SnSTe, atomically thin sheet, at the lattice parameters of MoSTe / PBE (remark: doubtful) / work function 5.47 eV
CuPtNiGa (F-43m) / PBE / density ρ 12.14 g/cm^3 / mean NN distance 2.581 Å / lattice constant a 5.961 Å / Cu-site bond length averaged over the 8 nearest neighbours 2.581 Å
Bi2SeTe2, atomically thin sheet, εyy = +2%, other strain components zero, y in-plane and ⊥ shortest lattice vector / PBE (remark: doubtful) / conduction band minimum below the vacuum level 5.04 eV
GaInO3 (P6_3/mmc) / PBEsol / hole conductivity effective mass (directional harmonic mean) 1.505 m₀
marcasite-type OsP2 (Pnnm), +1.6% uniaxial strain along [010], other dimensions held / PBE / frequency of the lowest Γ-point optical mode (negative values denote imaginary frequencies) 149.4 cm^-1
ReTaAs3 (Cm), (100) in-plane biaxial strain of +2% / PBEsol / volume per atom 17.8 Å³ per atom
SrCaRu2O6 (Amm2) / PBE / enthalpy of formation -1.76 eV/atom
HfTa2 (Fd-3m) / r2SCAN (remark: doubtful) / DOS(EF) 2.235 states/eV per atom
Mg3Al2N4 (C2/c), +1.5% uniaxial strain along [001] / PBE0 / computed VBM–CBM gap 4.54 eV
GeSc2Sb2Te7 (P3m1) / rev-vdW-DF2 / density ρ 5.942 g/cm^3 / mean NN distance 2.938 Å / lattice constant a 4.206 Å / lattice parameter c 23.70 Å / Sc-site bond length averaged over the 6 nearest neighbours 2.946 Å
H2MnO2, atomically thin sheet / PBEsol / work function 1.71 eV
Pb2Si4C3Ge3 (P3m1) / PBE / DOS within ~0.4 eV of EF 0.203 states/eV per atom
Gd2SeP (R-3m), (0001) in-plane biaxial strain of +1% / PBE (remark: doubtful) / DOS within ~0.2 eV of EF 0.552 states/eV per atom
Ta3Ru2 (P4/mmm), at 1.5 GPa / PBEsol / lattice constant a 3.179 Å / lattice parameter c 15.65 Å / density ρ 15.65 g/cm^3 / mean NN distance 2.731 Å / shortest bond length from Ta to its first coordination sphere 2.709 Å / maximum distance from Ta to its first-shell neighbors 3.280 Å
Ga3AlP4 (Pmm2), -3% uniaxial deformation along [001] / GW (G0W0 from PBEsol) / computed Eg^dir 1.869 eV
InAlN2 (P3m1), +3% strain along [0001], no Poisson relaxation / PBEsol / computed VBM–CBM gap 0.43 eV [expt.: Al0.5In0.5N (alloy, wurtzite, P63mc): optical gap = 2.56 eV (film, sputtered on sapphire, degenerate n-type 10^20-10^21 cm-3, Burstein-Moss shifted)]
Ti5HfCN5 (Cm), -1% uniaxial deformation along [100] / PBE / volume per atom 10.0 Å³ per atom
Mg2PbSi (P6_3/mmc) / PBEsol / DOS within ~0.2 eV of EF 0.519 states/eV per atom
ReMoS4 (P-3m1) / PBE+D3(BJ) / enthalpy of formation -0.69 eV/atom
AlGa3As2Sb2 (P1), ordered P1 structure with 46% unlike-atom pairs / PET-OMat-S (machine-learned potential) / enthalpy of formation -0.22 eV/atom
NbTi3Si2Ge2 (Pm), (001) in-plane biaxial strain of +1.5% / r2SCAN+D3(BJ) (remark: doubtful: it includes the strain energy of another functional's geometry) / energy relative to the unstrained structure 8.965 meV/atom
Cd5S4Se (Cm), (010) in-plane biaxial strain of +3%, no out-of-plane cell relaxation / r2SCAN / mean NN distance 2.607 Å / shortest bond length from Se to its first coordination sphere 2.683 Å / maximum distance from Se to its first-shell neighbors 2.708 Å
InAl5N6 (P3m1), (0001) in-plane biaxial strain of -2.4% / PET-OMAD-S (machine-learned potential) / energy relative to the unstrained structure 16.73 meV/atom / average in-plane stress (tensile positive) -10.21 GPa
RbAgO (P4/nmm), on the lattice of RbKO / PBEsol (remark: without LO-TO splitting) / ω_max(Γ) 580 cm^-1